When LaAu2Sn2 (space group I4/mmm) is calculated with r2SCAN, the electronic density of states at the Fermi level N(EF) is 0.31 per eV per atom.

We ran HSE06 on NaCePu2S4 (space group P2/m) and found that its calculated band gap Eg is 0.00 eV.

We ran r2SCAN+rVV10 on strontium actinium protactinium phosphide (Sr₂AcPaP₄) (space group P2/m) and found that its electron effective mass at 2° from [101] is 0.31 m_0, its electron effective mass along b is 0.38 m_0 and its electron effective mass at 2° from [101̄] is 1.6 m_0.

When Ir₃Se₆Te₂ (space group R3̄) is calculated with r2SCAN, the reflectivity (450 nm) is 46 %, the reflectivity (550 nm) is 41 %, the reflectivity (633 nm) is 42 % and the reflectivity (650 nm) is 42 %.

When bismuth manganese vanadium oxide (BiMnVO₅) (space group P1̄) is calculated with r2SCAN+U, the electron effective mass at 25° from the normal to the bc plane is 3.0 m_0, the electron mass 39° off the c-axis is 4.1 m_0 and the electron effective mass m* along a direction tilted 42° from the reciprocal axis b* is 7.7 m_0.

We ran r2SCAN on actinium mercury plutonium oxide (Ac₂HgPuO₈) (space group P2/m) and found that its Hg 5d orbital occupancy per atom is 9.6, its VBM-referenced center of mass of the occupied Hg 5d partial DOS is -5.14 eV, its Ac 6d orbital occupancy per atom is 1.0, its VBM-referenced center of mass of the occupied Ac 6d partial DOS is -2.45 eV, its Ac 5f orbital occupancy per atom is 0.4 and its VBM-referenced center of mass of the occupied Ac 5f partial DOS is -1.82 eV.

When barium protactinium titanium oxide (Ba₃PaTi₂O₉) (space group P3̄m1) is calculated with r2SCAN, the saturation magnetisation μ_0M_s is 0.055 T and the spin polarization at EF is 100 %.

When V6PdSn (space group Pm-3) is calculated with r2SCAN, the Re(ε) at 633 nm is -0.12 and the imaginary part of the dielectric function at 633 nm is 29.